Computed values

DFT (r2SCAN) gives Au2 Ga2 Sn1 (space group No. 156) a D_calc of 10.18 g cm⁻³, an average nearest-neighbor distance ⟨d_NN⟩ of 2.675 Å, an a of 4.176 Å, a lattice parameter c of 7.043 Å and an average Ga-site bond length (first coordination sphere) of 2.769 Å. DFT (r2SCAN) predicts that Hf2 Nb1 O8 Ti1 (space group No. 8) (-2.4% [001] uniaxial strain) has a distance from Nb to its farthest first-shell neighbor of 2.061 Å and an average Poisson strain of 0.930 %. DFT (r2SCAN) predicts that BaAlTe2F (space group P4/mmm) (on the lattice of BaScTe2F) has an average nearest-neighbor distance ⟨d_NN⟩ of 2.724 Å and a ⟨d_NN⟩ (Al site, 2-fold coordination) of 2.107 Å. DFT (r2SCAN) gives LaY2ScP4 (space group Imma) (Imma order with 46% unlike pairs) an energy relative to the ordered P2/m structure of 0.026 meV atom⁻¹. TASK predicts that Cd1 O6 Sc2 Sn1 (space group No. 146) (+1% [0001] uniaxial strain) has a theoretical minimum direct band gap of 4.245 eV. DFT-PBEsol gives Al1 Fe1 Se4 Sr1 (space group No. 125) (under an applied pressure of 1 GPa) an a of 7.602 Å, a lattice parameter c of 6.012 Å, a D_calc of 4.649 g cm⁻³, an average nearest-neighbor distance ⟨d_NN⟩ of 2.502 Å, a min. Al–1NN distance of 2.403 Å and a distance from Al to its farthest first-shell neighbor of 2.403 Å. DFT (r2SCAN) predicts that Ga2 S1 Zr4 (space group No. 12) has an a of 11.03 Å, a lattice parameter b of 3.790 Å, a lattice parameter c of 7.895 Å, a D_calc of 6.523 g cm⁻³, an average nearest-neighbor distance ⟨d_NN⟩ of 2.512 Å and a β (conventional cell) of 124.2 degrees. PET-OMat-S (machine-learned potential) predicts that P1 Rh1 Zr1 (space group No. 62) has an E_f of -1.30 eV per atom. DFT-PBEsol predicts that Ba2 Ca1 O6 Ta1 (space group No. 12) has an average volume per atom of 15.1 Å³/atom. DFT-PBEsol predicts that Co3 Pd1 Pt2 (space group No. 38) (ISPIN = 1) has an a of 4.245 Å, a lattice parameter b of 2.638 Å, a lattice parameter c of 13.44 Å, a D_calc of 14.86 g cm⁻³ and an average nearest-neighbor distance ⟨d_NN⟩ of 2.522 Å. hybrid DFT (HSE06) gives Ag1 Au2 Sn1 (space group No. 160) (remark: doubtful) an average Fermi velocity of 11.47 10⁵ m/s. DFT-PBEsol predicts that Ag5 Ni2 Ru1 Ti2 (space group No. 123) has a net magnetization of 0.16 μB per atom. DFT (r2SCAN) predicts that Au1 Ni3 Sb1 Sn2 (space group No. 8) has a min. Au–1NN distance of 2.632 Å and a distance from Au to its farthest first-shell neighbor of 2.833 Å. rVV10 predicts that TiZrVTe6 (space group Cm) has an average volume per atom of 28.8 Å³/atom. HSEsol predicts that Cr1 Pt5 (space group No. 6) has a DOS within ~0.4 eV of E_F of 0.717 states/eV per atom, a spin polarisation of the electronic states near the Fermi level of -1.36 % and a maximum site-projected spin moment of 3.291 μB. DFT (r2SCAN) predicts that Ge1 Sc2 Te1 (space group No. 156) has an average volume per atom of 23.8 Å³/atom.